Calculated properties

We ran r2SCAN meta-GGA on Zr$_{54}$Ni$_{46}$ amorphous alloy (at.%) (remark: a learned potential made the glass; this method failed its lab check) and found that its total thermal conductivity κ$_{tot}$ at 100 K is 1.93 W/(m K), its total thermal conductivity κ$_{tot}$ at 150 K is 2.71 W/(m K), its total thermal conductivity κ$_{tot}$ at 200 K is 3.46 W/(m K), its total thermal conductivity κ$_{tot}$ at 250 K is 4.21 W/(m K), its total thermal conductivity κ$_{tot}$ at 400 K is 6.50 W/(m K) and its total thermal conductivity κ$_{tot}$ at 500 K is 8.06 W/(m K).
We ran r2SCAN meta-GGA on La$_{50}$Ti$_{50}$ amorphous alloy (remark: a learned potential made the glass; the alloy has partly unmixed; this method failed its lab check) and found that its total thermal conductivity κ$_{tot}$ at 100 K is 1.82 W/(m K), its total thermal conductivity κ$_{tot}$ at 150 K is 2.61 W/(m K), its total thermal conductivity κ$_{tot}$ at 200 K is 3.40 W/(m K), its total thermal conductivity κ$_{tot}$ at 250 K is 4.20 W/(m K), its total thermal conductivity κ$_{tot}$ at 400 K is 6.63 W/(m K) and its total thermal conductivity κ$_{tot}$ at 500 K is 8.31 W/(m K).
We ran r2SCAN meta-GGA on amorphous Cu72Nb28 (remark: a learned potential made the glass; the alloy has partly unmixed; this method failed its lab check) and found that its total thermal conductivity κ$_{tot}$ at 100 K is 2.56 W/(m K), its total thermal conductivity κ$_{tot}$ at 150 K is 3.63 W/(m K), its total thermal conductivity κ$_{tot}$ at 200 K is 4.64 W/(m K), its total thermal conductivity κ$_{tot}$ at 250 K is 5.64 W/(m K), its total thermal conductivity κ$_{tot}$ at 400 K is 8.64 W/(m K) and its total thermal conductivity κ$_{tot}$ at 500 K is 10.6 W/(m K).
When a-W$_{62}$N$_{38}$ (at.%) is calculated with r2SCAN meta-GGA (remark: a learned potential made the glass; this method failed its lab check), the total thermal conductivity κ$_{tot}$ at 100 K is 1.45 W/(m K), the total thermal conductivity κ$_{tot}$ at 150 K is 2.03 W/(m K), the total thermal conductivity κ$_{tot}$ at 200 K is 2.58 W/(m K), the total thermal conductivity κ$_{tot}$ at 250 K is 3.13 W/(m K), the total thermal conductivity κ$_{tot}$ at 400 K is 4.76 W/(m K) and the total thermal conductivity κ$_{tot}$ at 500 K is 5.85 W/(m K).